| Compound | Symmetry | System | Method | net magnetization [μ_B/atom] |
|---|---|---|---|---|
| thortveitite-type Mn<sub>2</sub>P<sub>2</sub>O<sub>7</sub> | C2/m, monoclinic | - | r2SCAN | 0.91 |
| VS<sub>2</sub> | - | 2D slab, uniaxial Δa/a<sub>0</sub> = +1.5% at fixed transverse dimensions, with a the shortest lattice vector | PBEsol | 0.27 |